Computed values

Formula & Space group & System & Theory & Remark & Isotropic hyperfine constant a(²⁹Si) [MHz] & Axial component b of the ²⁹Si hyperfine tensor (A∥ = a + 2b) [MHz] \\
\hline
beta-silicon nitride & - & complex formed by substitutional P on the Si site and substitutional B on the Si site, charge +1, spin 1/2, about C1 symmetry, nucleus: Si with 4 N at 1.72 to 1.82 Å, 1.82 Å from the atom with the most spin & HSE06 & the isotropic part lacks core polarization & 26.7 & 0.29 \\
silicon (Si) & - & complex formed by a Cr interstitial defect and Al at a substitutional site, charge 0, spin 5/2, about C3v symmetry, nucleus: Si with 4 Si at 2.35 to 2.36 Å, 4.5 Å from the atom with the most spin, mean of 6 alike & HSE06 & the isotropic part lacks core polarization & -2.56 & -0.20 \\
4H-silicon carbide & - & Ni interstitial defect, 4H polytype, charge +2, spin 1, about C3v symmetry, nucleus: Si with 4 C at 1.79 to 1.98 Å and 1 Ni at 2.15 Å, 2.15 Å from the atom with the most spin, mean of 3 alike & DD-PBE0 on HSE06 geometries & the isotropic part lacks core polarization & 1.96 & 0.90 \\
alpha-quartz SiO2 & P3221 & C on O's site, charge -1, spin 1/2, about C1 symmetry, nucleus: Si with 3 O at 1.64 to 1.65 Å and 1 C at 1.74 Å, 1.74 Å from the atom with the most spin & HSE06 & the isotropic part lacks core polarization & 48.2 & -3.68 \\